Within PBE+D3(BJ), AlB3N3P in P3m1, no. 156 (at 1 GPa) is found to have a unit cell dimension a of 2.566 Å, a c of 11.50 Å, a density of 3.353 g/cm3, a nearest-neighbor distance averaged over all atoms of 1.673 Å, a shortest center-to-vertex distance in the B coordination polyhedron of 1.559 Å and a longest B–neighbour distance in the first coordination sphere of 1.609 Å.